Simulation summary

| Compound | Space group | System | Method | Result |
|---|---|---|---|---|
| RuGe | C2/m | under uniaxial strain of -1% in the [001] direction | DFT (PBEsol) | longest Ru bond length in the first coordination shell 2.959 angstrom |
| Ru4CoNi3 | Imm2 | under 10 GPa | DFT (PBEsol) | longest Ru bond length in the first coordination shell 2.588 angstrom; relative change in volume ΔV/V0 -3.193 % |